Computed values

| formula | symmetry | system | functional | remark | result | observed |
|---|---|---|---|---|---|---|
| In4AlGa3P6As2 | Pm | biaxial ε_∥ = -1.6%, (001) plane | GGA-PBE | - | cell parameter a 6.965 Å; b-axis lattice constant 4.023 Å; cell parameter along the c axis 13.75 Å; ρ 4.510 g/cm³; average distance from each atom to its closest neighbor 2.454 Å; shortest Ga–neighbor distance in the first coordination shell 2.378 Å | - |
| CuCl2 | Pnnm | -2% biaxial strain in the (010) plane | rev-vdW-DF2 | - | cell parameter a 3.747 Å; b-axis lattice constant 11.01 Å; cell parameter along the c axis 3.217 Å; ρ 3.363 g/cm³; average distance from each atom to its closest neighbor 2.257 Å; shortest Cu–neighbor distance in the first coordination shell 2.257 Å | unstrained CuCl2 (phase not stated): density = 3.4 g/cm³ (monoclinic crystals) |
| HfW3C2 | P6_3/mmc | biaxial ε_∥ = +2%, (0001) plane | GGA-PBEsol | - | cell parameter a 3.099 Å; cell parameter along the c axis 19.40 Å; ρ 15.52 g/cm³; average distance from each atom to its closest neighbor 2.282 Å; shortest Hf–neighbor distance in the first coordination shell 3.024 Å; largest Hf–ligand distance in the first coordination shell 3.099 Å | - |
| ordered Ge0.5Si0.5O2 | P2_1 | ε_[001] = +1.6%, uniaxial | GGA-PBEsol | - | cell parameter a 4.999 Å; b-axis lattice constant 5.035 Å; cell parameter along the c axis 7.145 Å; ρ 3.042 g/cm³; shortest Si–neighbor distance in the first coordination shell 1.619 Å; largest Si–ligand distance in the first coordination shell 1.631 Å | - |
| NbWO4 | P2_1/c | P = 4 GPa | GGA-PBE | - | cell parameter a 4.999 Å; b-axis lattice constant 5.043 Å; cell parameter along the c axis 5.033 Å; ρ 8.921 g/cm³; average distance from each atom to its closest neighbor 2.028 Å; shortest Nb–neighbor distance in the first coordination shell 2.059 Å | - |
| Bi2FeAlO6 | R3 | ε_[0001] = +1%, uniaxial | GGA-PBE | - | cell parameter a 5.535 Å; cell parameter along the c axis 14.00 Å; ρ 8.006 g/cm³; average distance from each atom to its closest neighbor 2.002 Å; shortest Fe–neighbor distance in the first coordination shell 1.953 Å; largest Fe–ligand distance in the first coordination shell 2.215 Å | - |
| HfSiO4 | Cmmm | biaxial ε_∥ = -2.4%, (100) plane | GGA-PBE | - | cell parameter a 6.454 Å; b-axis lattice constant 6.406 Å; cell parameter along the c axis 2.900 Å; ρ 7.495 g/cm³; average distance from each atom to its closest neighbor 1.853 Å; shortest Si–neighbor distance in the first coordination shell 1.795 Å | unstrained HfSiO4 (tetragonal, I41/amd): density = 7 g/cm³ (298 K) |
| Sc2GaAl3N6 | Cm | ε_[001] = +2%, uniaxial | GGA-PBEsol | - | cell parameter a 11.62 Å; b-axis lattice constant 3.235 Å; cell parameter along the c axis 7.799 Å; ρ 3.778 g/cm³; average distance from each atom to its closest neighbor 1.929 Å; shortest Al–neighbor distance in the first coordination shell 1.861 Å | - |
| In7AlP2As6 | Pm | at 6 GPa | GGA-PBE | - | cell parameter a 8.339 Å; b-axis lattice constant 4.165 Å; cell parameter along the c axis 11.75 Å; ρ 5.463 g/cm³; average distance from each atom to its closest neighbor 2.511 Å; shortest In–neighbor distance in the first coordination shell 2.503 Å | - |
| Ti3Mo3Co7 | R3m | - | GGA-PBEsol | - | cell parameter a 4.699 Å; cell parameter along the c axis 25.03 Å; ρ 8.781 g/cm³; average distance from each atom to its closest neighbor 2.437 Å; shortest Co–neighbor distance in the first coordination shell 2.341 Å; largest Co–ligand distance in the first coordination shell 2.835 Å | - |
| CeO | R3m | P = 9 GPa | GGA-PBEsol | not the ground state | cell parameter a 3.738 Å; cell parameter along the c axis 17.96 Å; ρ 7.159 g/cm³; average distance from each atom to its closest neighbor 2.246 Å; shortest Ce–neighbor distance in the first coordination shell 2.191 Å; largest Ce–ligand distance in the first coordination shell 2.443 Å | CeO (Fm-3m) at ambient pressure: density = 7.9 g/cm³ |
| AlB2-type NbB2 | P6/mmm | - | r²SCAN | - | cell parameter a 3.101 Å; cell parameter along the c axis 3.323 Å; ρ 6.871 g/cm³; average distance from each atom to its closest neighbor 2.008 Å | a = 3.1, c = 3.3 Å (hexagonal), density = 6.97 g/cm³ (hexagonal) |
| G-phase Ti6Ni16Si7 | - | - | GGA-PBE | - | cell parameter a 11.17 Å | a = 11.198 Å (Th6Mn23 type (G phase)) |
| RuSi2 | Fm-3m | - | GGA-PBE | - | cell parameter a 5.679 Å; ρ 5.701 g/cm³; average distance from each atom to its closest neighbor 2.459 Å | - |
| In4SbAs3 | P3m1 | +1.6% biaxial strain in the (0001) plane | GGA-PBEsol | - | cell parameter a 4.444 Å; cell parameter along the c axis 14.25 Å; ρ 5.491 g/cm³; average distance from each atom to its closest neighbor 2.671 Å; shortest Sb–neighbor distance in the first coordination shell 2.779 Å; largest Sb–ligand distance in the first coordination shell 2.835 Å | - |
| TeSe | P4/mmm | ε_[110] = -1.5%, uniaxial | GGA-PBEsol | - | cell parameter a 4.184 Å; cell parameter along the c axis 2.987 Å; ρ 6.563 g/cm³; average distance from each atom to its closest neighbor 2.920 Å; shortest Te–neighbor distance in the first coordination shell 2.920 Å; largest Te–ligand distance in the first coordination shell 2.997 Å | - |